{"compound": "rearranged form of amorphous SiO2 with F", "system": "one impact of a neutral 5 eV F atom, incident along the normal, aimed at a point 0.1 Å from the highest Si atom, on a line that passes 0.89 Å from F 0.8 Å above the top and 0.10 Å from Si 0.4 Å below the top, slab at 0 K", "method": "r2SCAN molecular dynamics", "remark": "one trajectory, not a mean; a learned potential made the glass", "end-of-run kinetic energy of the non-escaping atoms at t = 236 fs [eV]": 2.90, "end-of-run PE gain (after 236 fs) [eV]": 1.45, "cumulative energy removed by heat-bath damping at the end of the run (t = 236 fs) [eV]": 0.61}
{"compound": "amorphous oxide of Ga and Zn in the atomic ratio 2:1", "system": "Ga atom (neighbours O at 1.89, 1.92, 1.94 and 2.03 Å; nearest metal Ga at 2.96 Å; 1.88 Å from the defect) with the most spin in its sphere at an O vacancy (charge +1; the missing O was bonded to 3 Ga; nearest metals Ga at 1.6 Å, Ga at 1.8 Å, Ga at 1.9 Å, Ga at 3.3 Å and Zn at 3.5 Å)", "method": "LAK on r2SCAN geometries", "remark": "not checked against measurements; a learned potential made the glass; it may ionize in a larger cell; the isotropic part lacks core polarization; this form is never the stable one in HSE06", "⁶⁹Ga isotropic HFC constant [MHz]": 1364, "⁶⁹Ga principal HFCC (smallest in magnitude) [MHz]": 1316, "principal ⁶⁹Ga hyperfine coupling constant of intermediate magnitude [MHz]": 1319, "principal ⁶⁹Ga HFCC (largest in magnitude) [MHz]": 1457}